crystal	symmetry	functional	remark	result	experimental value
V3B2	P4/mbm	HSE06	doubtful: it includes the strain energy of another functional's geometry	formation enthalpy -0.89 eV per atom	formation enthalpy -303.76 kJ/mol (298 K)
LaIn	Imma	r2SCAN	-	D(E) averaged from about 0.2 eV below to about 0.2 eV above EF 0.454 states/eV per atom; mean Fermi speed 5.137 10⁵ m/s; direction-averaged Drude plasma frequency 3.468 eV; product of resistivity and electron mean free path, averaged over directions 24.49 10⁻¹⁶ Ω m²	-